First-principles data

(001)-oriented ZrVGe surface (I4/mmm, #139); RPBE; RPBE adsorption energy of N: -0.36 eV
Rb3ScAs2 (Ibam), (100) surface; r²SCAN+rVV10; γ_surf: 0.24 J m⁻²
Dy5Pd2Sb (I4/mcm, #140), interstitial H atom; r²SCAN (remark: 4f moments left out); binding energy of an extra hydrogen atom to the host lattice: 1.06 eV; volume change on inserting one H atom: 1.0 Å³; total magnetic moment of the cell with one extra H atom relative to the pristine cell: 0.00 Bohr magnetons
Ca(pz-NH2)[Pt(CN)4]; our DFT code (rVV10); binding energy of SO2: 71.9 kJ/mol; binding energy of N2O: 40.3 kJ/mol; D_calc: 1.49 g/cc; pore-limiting diameter (PLD): 4.2 Å
LaPdBi (P4/nmm); r²SCAN+rVV10; total magnetic moment per atom: 0.00 μ_B/atom
MgSe, doped with 10^17.65 cm⁻³ Li, grown at 680 °C with anion share 1; VASP (PBEsol) (remark: in holes, at the solubility limit); log10 of the doping limit in cm⁻³: 13.50
Cu-doped ZnTe (10^16.8 cm⁻³) grown at 600 °C with an anion share of 0.98; our DFT code (r²SCAN); decimal logarithm of the hole number density per cubic centimetre: 18.34; supersaturation (μ − μ_sat): -0.975 eV
layer of Ag3Pd on the (111) face of silver (strain −1%, temperature 150 °C); VASP (RPBE); d-band center εd: -3.70 eV; minimum site-exchange energy with the second layer: -0.27 eV; M–CO stretching frequency of atop CO: 406 cm-1; CO coverage θ: 0.023 ML
Er4VHO3(C2O4)2(HPO3)3·8H2O (P1, #1); r²SCAN; average volume per atom: 10.3 A^3/atom
sulvanite Cu3NbSe4, interstitial H atom; the study of a defect (r²SCAN+rVV10, against HSE06's band edges); mid-gap defect formation energy in the most favourable chemical-potential limit: 2.03 eV; formation energy of interstitial H⁺ with the Fermi level at the valence band maximum: 1.04 eV
B-type CoSi2 contact to 2.5 × 10²⁰ cm⁻³ doped Si with 1/3 monolayer of B in atomic plane 1; PBEsol; work of separation: 3.05 J m⁻²; depth of the Fermi level in the slab's own bands: 0.017 eV
(0001)-oriented MgSeO3 surface (R-3, #148); r²SCAN+rVV10; VBM depth below vacuum (semi-local functional): 5.91 eV; semi-local DFT electron affinity (EA): 1.44 eV
Cs3ScBr6 (P21/c, #14); r²SCAN+rVV10; total magnetic moment per atom: 0.00 μ_B/atom
Cl-Si-CH2-Si-CH3 dimer configuration subjected to a strain of +1.5%; PBE; sum of the strain and steric energies: 0.97 eV per dimer; IP: 4.58 eV
ThBi (Pm-3m); r²SCAN; largest atomic magnetic moment: 0.40 Bohr magnetons; saturation magnetization: 0.15 T; modulus of the electron spin polarization P(EF): 3 %
(110)-oriented α-PbO2 surface (Pbcn, #60), alternative termination; r²SCAN+rVV10; γ_surf: 1.20 J m⁻²